DFT results

## Y₂Pt₄Al₅ [No. 69]
DFT (r2SCAN) results
44 component of the elastic stiffness tensor in Voigt notation: 56.1 GPa
55 component of the elastic stiffness tensor in Voigt notation: 77.5 GPa
66 component of the elastic stiffness tensor in Voigt notation: 66.1 GPa

## La₂NiZn₃Ga₄ [No. 115]
DFT (r2SCAN) results
11 component of the elastic stiffness tensor in Voigt notation: 150 GPa
12 component of the elastic stiffness tensor in Voigt notation: 40.3 GPa
13 component of the elastic stiffness tensor in Voigt notation: 65.1 GPa
33 component of the elastic stiffness tensor in Voigt notation: 130 GPa
44 component of the elastic stiffness tensor in Voigt notation: 45.9 GPa
66 component of the elastic stiffness tensor in Voigt notation: 41.9 GPa

## PuBr₂F [No. 194]
r2SCAN+rVV10 results
electron effective mass m*: 21.00 mₑ

## La₂AuGa₃Al₄ [No. 115]
DFT (r2SCAN) results
ε2^inter(3 eV): 20
ε2^inter(5 eV): 7.1

## ErIBr₂ [No. 12]
r2SCAN+rVV10 results
minimum erbium–bromine bond distance d_min: 2.76 Å
minimum erbium–iodine bond distance d_min: 2.99 Å

## Na₂Ni₃O₇ [No. 2]
r2SCAN+U results
Bader partial charge averaged over Na sites: 0.89 e
Bader partial charge averaged over Ni sites: 1.54 e
Bader partial charge averaged over O sites: -0.91 e

## Cs₂ThIBr₅ [No. 107]
r2SCAN+rVV10 results
electric field gradient Vzz at Cs: -1.56 ×10²¹ V/m²
η of the EFG at Cs: 0.08
size of the Cs NMR quadrupolar coupling CQ: 0.130 MHz
highest-frequency Cs NQR line: 0.028 MHz
electric field gradient Vzz at Th: 6.91 ×10²¹ V/m²
η of the EFG at Th: 0.00

## Cs₂RbK₃H₆ [No. 12]
r2SCAN+rVV10 results
effective mass of holes at 24° to the c-axis: 0.63 mₑ
b-axis hole effective mass: 1.5 mₑ
effective mass of holes at an angle of 12° to [101]: 2.3 mₑ

## Sr₂Ag₁₂Ga₅ [No. 166]
DFT (r2SCAN) results
ε2^inter(0.5 eV): 110
ε2^inter(0.75 eV): 106
ε2^inter(1 eV): 65
ε2^inter(1.25 eV): 38
ε2^inter(1.5 eV): 26
ε2^inter(2 eV): 13

## C2H4LiNaO5 [P-1]
r2SCAN+rVV10 results
m*_DOS (electrons): 5.6 mₑ
conduction-band effective DOS at 300 K: 3.4e+20 per cm³
energy offset of the second conduction band from the first: 0.06 eV
effective mass of a hole (m*h): 22 mₑ
m*_DOS,h: 13 mₑ
effective DOS Nv (T = 300 K): 1.2e+21 per cm³

## Ba₅Ge₄ [No. 12]
DFT (r2SCAN) results
avg. Bader vol. (Ba): 31.8 Å³
avg. Bader vol. (Ge): 38.6 Å³

## Pd₆SiBi₂ [No. 71]
DFT (r2SCAN) results
Bader partial charge averaged over Pd sites: -0.34 e
Bader partial charge averaged over Si sites: 1.02 e
Bader partial charge averaged over Bi sites: 0.50 e

## SnNSe [P21/c]
r2SCAN+rVV10 results
intralayer electron effective mass: 0.14 mₑ
m*_DOS (electrons): 1.1 mₑ
conduction-band effective DOS at 300 K: 2.8e+19 per cm³
energy offset of the second conduction band from the first: 0.38 eV
effective mass of a hole (m*h): 0.19 mₑ
in-plane effective mass of holes: 0.13 mₑ

## Y₂RuPt₃Ga₄ [No. 115]
DFT (r2SCAN) results
orbital-resolved DOS at EF for Y 4d (eV⁻¹ per Y atom): 0.64
orbital-resolved DOS at EF for Ru 4d (eV⁻¹ per Ru atom): 0.50
orbital-resolved DOS at EF for Pt 5d (eV⁻¹ per Pt atom): 0.20
orbital-resolved DOS at EF for Ga 4s (eV⁻¹ per Ga atom): 0.044
orbital-resolved DOS at EF for Ga 4p (eV⁻¹ per Ga atom): 0.37

## Ba₂Gd(CO₃)₂F₃ [No. 60]
DFT (r2SCAN) results
E_f: -3.03 eV/atom

## MgAgBi [No. 216]
r2SCAN+rVV10 results
DOS(EF) (with SOC): 0.16 per eV per atom

## CsCl-type TiRu
DFT (r2SCAN) results
bare Drude plasma energy: 4.73 eV
energy of the lowest-lying plasmon: 10.93 eV
total solar absorptance of an opaque surface: 44 %
daylight transmission at 10 nm thickness: 9 %
mean interband ε″ (800–2500 nm): 15

## SrLa₂SnO₆ [No. 146]
DFT (r2SCAN) results
avg. Bader vol. (Sr): 16.1 Å³
avg. Bader vol. (La): 19.8 Å³
avg. Bader vol. (Sn): 10.3 Å³
avg. Bader vol. (O): 15.2 Å³

## NiGa₂MoO₆ [No. 15]
r2SCAN+U results
avg. Bader vol. (Ni): 8.8 Å³
avg. Bader vol. (Ga): 8.7 Å³
avg. Bader vol. (Mo): 10.5 Å³
avg. Bader vol. (O): 12.6 Å³

## Bi4B6O15 [C2/c]
r2SCAN shifted to the HSE06 gap + SOC results
optical absorption edge at 1 μm⁻¹ (direct transitions only): 4.06 eV
calculated blueshift of the absorption onset from the bandgap: 0.04 eV
optical absorption edge at 10 μm⁻¹ (direct transitions only): 4.23 eV
direct optical absorption coefficient α at λ = 589 nm: 0.00 per μm
ideal PCE at 0.5 μm absorber thickness (direct transitions only): 0.0 %

## ZrIrPdIn [No. 216]
DFT (r2SCAN) results
Bader partial charge averaged over Zr sites: 1.76 e
Bader partial charge averaged over Ir sites: -1.55 e
Bader partial charge averaged over Pd sites: -0.75 e
Bader partial charge averaged over In sites: 0.54 e

## Li₃TaS₄ [No. 215]
hybrid DFT (HSE06) results
calculated E_gap: 4.17 eV

## Lu2Br3 [C2/m]
r2SCAN+rVV10 shifted to the HSE06 gap results
refractive index at 589 nm for light polarized at 9° to a: 2.62
index of refraction along b at a wavelength of 589 nm: 3.00
n (λ = 589 nm, E nearly ⊥ ab): 3.54

## NaBa₂LaS₄ [No. 10]
hybrid DFT (HSE06) results
calculated lowest direct bandgap: 2.46 eV
calculated Eg (with SOC): 2.41 eV